First-principles data

cyclo[CH(SiH)CHCHCHCH]* dissociating to (Cp)* + SiH* on the silicon/titanium-terminated C54-TiSi2(131) surface (axes a < b < c) by RPBE//rev-vdW-DF2 (remark: not checked against measurements) → reaction energy at infinite separation of the adsorbed species -0.94 eV